DFT results

Within WC, HfVPt2 in Imma (remark: doubtful: the cell and its end members may not have kept one structure) is found to have an energy relative to the composition-weighted average of HfPt and VPt in their P4/nmm forms of 47.21 meV per atom.